transition-state theory on HSE06-D3(BJ)//r2SCAN+rVV10 run on Si(100)-(2×1), with one H on each dimer atom, reaction Si-H* + SiHCl3 → Si-SiHCl2* + HCl (ligand exchange on a hydrogen-ended surface), 1.18 nm² cell (remark: not checked against measurements) finished: log k (base 10, s⁻¹) referenced to the adsorbed state, T = 300 °C = -3.4, log k (base 10, s⁻¹) referenced to the adsorbed state, T = 400 °C = -1.0
transition-state theory on RPBE//r2SCAN+rVV10 run on α-cristobalite SiO2(101) surface with a single-silanol density of 4.9 nm⁻², reaction O-SiH3* + H2O2 → O-SiH2(OOH)* + H2 (co-reactant's ligand exchange; following O-H* + SiH3(NiPr2) → O-SiH3* + HNiPr2; the grafted Si is bonded to one O of the surface), 1.63 nm² cell (remark: r2SCAN+rVV10 missed its lab check on barriers; a lower path may exist) finished: log k (base 10, s⁻¹) referenced to the adsorbed state, T = 300 °C = -0.7, log k (base 10, s⁻¹) referenced to the adsorbed state, T = 400 °C = 1.0
transition-state theory on rev-vdW-DF2//r2SCAN+rVV10 run on 2×1 reconstruction of the clean Si(001) surface, reaction AsH2C(CH3)3(g) → AsHC(CH3)3* + H* (dissociative adsorption; AsHC(CH3)3 goes to the Si atom and H to the Ge atom) at neighbouring atoms of two dimers in one row (bare Si and bare Ge), 2.36 nm² cell (remark: r2SCAN+rVV10 missed its lab check on barriers; a state with two lone dangling bonds may have a lower, spin-polarized form) finished: log k (base 10, s⁻¹) referenced to the adsorbed state, T = 400 °C = 10.0, log k (base 10, s⁻¹) referenced to the adsorbed state, T = 600 °C = 10.7, log k (base 10, s⁻¹) referenced to the adsorbed state, T = 800 °C = 11.1, log k (base 10, s⁻¹) referenced to the adsorbed state, T = 1000 °C = 11.4